DFT results

At the RPBE + transition-state theory with a kT/h prefactor level, a Si dangling bond (backed by three Si, a centre of the Pb family) near the interface of SiO2 on Si0.75Ge0.25(110) strained to Si (0.7 Å into the Si0.75Ge0.25 from interface 2, total charge 0, reaction: Si-H + H2O → Si-OH + H2) (remark: one path at one site in one model; the bonds that change differ from those named; the products have a lower arrangement; not checked against measurements) shows a base-10 logarithm of the reverse rate constant (s⁻¹) including zero-point energy at 125 °C of 1.4 and a base-10 logarithm of the reverse rate constant (s⁻¹) including zero-point energy at 400 °C of 6.3.
According to HISS + transition-state theory with a kT/h prefactor, a near-interface In-O bond (regular, non-defective) in the Al2O3/In0.5Ga0.5As(001) stack with the cation-terminated substrate (0.5 Å into the amorphous Al2O3 from interface 1, the upper cation-terminated (001) face of In0.5Ga0.5As against Al2O3, total charge 0, reaction: In-O + H2O → In-OH + H-O) (remark: one path at one site in one model; the products have a lower arrangement; not checked against measurements) has a base-10 logarithm of the reverse rate constant (s⁻¹) including zero-point energy at 125 °C of 3.3 and a base-10 logarithm of the reverse rate constant (s⁻¹) including zero-point energy at 400 °C of 7.4.